r2SCAN gives an As-for-N substitution complexed with a H interstitial in hexagonal GaN (q = -1) (remark: such values missed their lab check, which had only other elements) an initial-state Ga 2p binding-energy shift from the perfect crystal (one atom 0.3 Å from the defect's centre) of -0.81 eV, an initial-state Ga 2p binding-energy shift from the perfect crystal (mean over 2 atoms 3.1 Å from the defect's centre, the lower in value of 2 sorts there) of -0.58 eV, an initial-state Ga 2p binding-energy shift from the perfect crystal (one atom 3.1 Å from the defect's centre, the higher in value of 2 sorts there) of -0.34 eV, an initial-state Ga 2p binding-energy shift from the perfect crystal (mean over 3 atoms 3.5 Å from the defect's centre) of -0.22 eV and an initial-state Ga 2p binding-energy shift from the perfect crystal (one atom 4.4 Å from the defect's centre) of -0.27 eV.